Computed values

Formula & Space group & Functional & Volume [Å³/atom] \\
\hline
Bi2 Li1 Pd2 & Immm & r2SCAN & 20.0 \\
Ta3NbCo2 & Imma & r2SCAN & 15.7 \\